Simulation summary

1. HfZr2S2TeSe3 (Cm): TM (remark: doubtful: it includes the strain energy of another functional's geometry) HfZr2S2Se4–HfZr2S2Te4 mixing energy (Cm endmembers as reference) 4.318 meV atom⁻¹